Q: What does HSE06 give for the Cl(O)–La(Zr) complex in m-zirconium dioxide (charge -1, spin 1/2, on the O site with 3 Zr at a mean 2.09 Å, about C1 symmetry, nucleus: Zr with 6 O at 2.05 to 2.30 Å and 1 Cl at 2.49 Å, with the most spin) (remark: hardly checked against measurements for such a metal; much of the isotropic part may be the PAW potential's error; the isotropic part is numerically unsure by about 3 MHz; the orbital term is left out, and may be large; the isotropic part lacks core polarization)?
A: The ⁹¹Zr Fermi contact term A_iso is 62.1 MHz.

Q: What does DD-PBE0 on HSE06 geometries give for the Ti(Hf)–Y(Zr) complex in ordered Hf0.5Zr0.5O2 [Pc] (polar orthorhombic phase, Hf and Zr in alternate (001) planes, charge 0, spin 1/2, about C1 symmetry, nucleus: Zr with 7 O at 1.98 to 2.29 Å, 3.15 Å from the atom with the most spin) (remark: hardly checked against measurements for such a metal; a lower, rearranged state exists; the isotropic part is numerically unsure by about 3 MHz; the isotropic part lacks core polarization)?
A: The ⁹¹Zr Fermi contact term A_iso is 3.48 MHz.